Calculated properties

tetragonal ZnIn2SiP4 (I-42m) by r²SCAN → magnetic moment per atom 0.00 Bohr magnetons per atom
trigonal RbAu2P (P-3m1) by r2SCAN+rVV10 → magnetic moment per atom 0.00 Bohr magnetons per atom